DFT-r2SCAN run on AuAlS2 (space group I-42d) finished: calculated minimum direct band gap = 1.277 eV
DFT-r2SCAN run on MoPt₂Al (space group P4/mmm, No. 123) finished: frequency of the lowest Γ-point optical mode (negative values denote imaginary frequencies) = 80.07 cm-1
DFT (LDA) run on Ag3InAl2Se6 (space group I-4) finished: conduction-band effective mass = 0.10 m0
SevenNet-l3i5 (machine-learned potential) run on AlB2-type ZrB2 (space group P6/mmm), -2.4% uniaxial strain along [1-100] (remark: without LO-TO splitting) finished: highest Γ-point phonon frequency = 797 cm-1
WC run on Ag2Cu3Zn (space group P4/mmm) finished: DOS near EF (about ±0.2 eV) = 0.296 states/eV per atom
PBEsol+DMFT run on Zr5RuAl4 (space group P4/mmm) finished: largest long-lived d-shell local moment in the paramagnetic state = 0.075 μB, largest instantaneous d-shell magnetic moment = 1.485 μB, quasiparticle mass enhancement = 1.012
DFT-HSE06 run on Cd₃MgS₂Se₂ (space group R3m, No. 160) finished: mean atomic volume = 26.5 Å³ per atom
vdW-DF3-opt1 run on Sr₂PdO₄ (space group Cmmm, No. 65) (remark: without LO-TO splitting) finished: highest Γ-point phonon frequency = 489 cm-1
HISS run on Cu₂Al (space group Fm3̄m, No. 225), on the lattice of Au2Al finished: calculated Eg = 0.00 eV
GAM run on ZnCd₂HgSe₄ (space group Cm, No. 8) finished: calculated Eg = 0.17 eV
PBEsol+D3(BJ) run on K4H2O2BrCl (space group Pm) finished: calculated minimum direct band gap = 3.824 eV
DFT-r2SCAN run on YAlO₃ (space group Pmc2₁, No. 26) finished: E_form = -3.57 eV atom⁻¹; vs measured: YAlO3 (perovskite, Pnma): formation enthalpy -1813.4 kJ/mol (298 K)
DFT-HSE06 run on Zr₃PdZn₂ (space group P4/mmm, No. 123) finished: DOS near EF (about ±0.2 eV) = 0.717 states/eV per atom
DFT-r2SCAN run on LaY₄Au (space group P4/mmm, No. 123) (remark: doubtful) finished: intrinsic resistivity at 300 K = 111.6 micro-ohm cm
DFT (LDA) run on BaSrO₄ (space group Cmmm, No. 65), +1% biaxial strain in the (100) plane (remark: without LO-TO splitting) finished: highest Γ-point phonon frequency = 947 cm-1
DFT-HSE06 run on K4PdPtH4 (space group Cmmm) finished: calculated minimum direct band gap = 1.751 eV